First-principles data

[HSE06 hybrid DFT] A-type La2O3, Al dopant on a La site (Al_La), charge -1, spin 1/2, about Cs symmetry, nucleus: La with 7 O at 2.37 to 2.83 Å, 3.9 Å from the atom with the most spin (remark: hardly checked against measurements for such a metal; the cell is far too small for this state; the orbital term is left out, and may be large; the isotropic part lacks core polarization): ¹³⁹La isotropic hyperfine coupling constant = -10.3 MHz, ¹³⁹La dipolar hyperfine term A_dip (A∥ = A_iso + 2A_dip) = 3.30 MHz